Simulation summary

The N_i–N_i defect pair in cubic cobalt metal (Co) in Fm-3m (108-site cell, pair separation 4.31 Å, no common host neighbours, 6 Co neighbours per N) was studied in r²SCAN, where its magnetic moment of N equals 0.03 μB.